Calculated properties

Q: What does PBEsol give for AgHgIn$_6$ (P-6m2) (biaxially strained by -0.5% in the (0001) plane)?
A: The cell volume per atom is 23.8 Å³/atom.

Q: What does r2SCAN give for CdZn$_3$Te$_4$ (P3m1) (+2.4% biaxial strain parallel to (0001), zero out-of-plane strain)?
A: The average electron effective mass is 0.11 m₀.

Task: estimate the r2SCAN result for MgZn$_3$O$_4$ (Pm).
Answer: average electron effective mass 0.24 m₀

Q: What does PBE give for SnSi$_{11}$ (C2)?
A: The heat of formation is 0.04 eV atom⁻¹.